DFT results

InGaZnO4 with an amorphous structure, H atom (neighbours Ga at 1.54 Å (which has 3 O); nearest O at 2.60 and 2.72 Å; H at 2.24 Å) at an O vacancy holding two H (charge 0; as two H on metals; the missing O was bonded to 2 In and 1 Ga; nearest metals In at 2.0 Å, Ga at 2.0 Å, In at 2.9 Å, Ga at 3.6 Å and Ga at 3.9 Å) | HSE06 on r2SCAN geometries (remark: such values missed their lab check, which had only other elements; a learned potential made the glass; includes a lasting rearrangement of the glass) | C_Q (e²qQ/h) of ²H 0.082 MHz | electric-field-gradient (EFG) asymmetry η 0.11
amorphous GaZnO_x (Ga/Zn = 1/5), H atom (of a hydroxyl; nearest O at 0.975 and 2.07 Å; its O has Zn at 2.05 Å (which has 4 O), Zn at 2.06 Å (3 O), Zn at 2.22 Å (4 O)) at an O vacancy holding two H (charge +2; as one H on metal and a hydroxyl; the missing O was bonded to 4 Zn; nearest metals Zn at 2.1 Å, Zn at 2.2 Å, Zn at 2.3 Å, Zn at 2.8 Å and Zn at 3.7 Å) | HSE06 on r2SCAN geometries (remark: such values missed their lab check, which had only other elements; a learned potential made the glass) | C_Q (e²qQ/h) of ²H 0.269 MHz | electric-field-gradient (EFG) asymmetry η 0.03
In-Ga-Zn oxide (amorphous, 10:1:1 metal atomic ratio), H atom (of a hydroxyl; nearest O at 0.968 and 2.53 Å; its O has In at 2.12 Å (which has 6 O), In at 2.20 Å (5 O)) at an O vacancy holding two H (charge +2; as one H on metal and a hydroxyl; the missing O was bonded to 3 In; nearest metals In at 1.8 Å, In at 2.3 Å, In at 2.3 Å, In at 3.2 Å and In at 3.6 Å) | LAK on r2SCAN geometries (remark: such values missed their lab check, which had only other elements; a learned potential made the glass) | C_Q (e²qQ/h) of ²H 0.295 MHz | electric-field-gradient (EFG) asymmetry η 0.05
amorphous In-Ga-Zn oxide (In:Ga:Zn = 3:2:1), H atom (of a hydroxyl; nearest O at 0.970 and 1.96 Å; its O has Zn at 2.06 Å (which has 5 O), Ga at 2.11 Å (5 O), In at 2.49 Å (6 O)) at interstitial H (charge -1; as a hydroxyl; nearest metals Zn at 2.5 Å, Ga at 2.5 Å, In at 2.7 Å, In at 2.8 Å and Ga at 3.0 Å) | HSE06 on r2SCAN geometries (remark: such values missed their lab check, which had only other elements; a learned potential made the glass; metals trap two of the electrons, and in HSE06 such forms are almost never as stable as charge +1) | C_Q (e²qQ/h) of ²H 0.277 MHz | electric-field-gradient (EFG) asymmetry η 0.06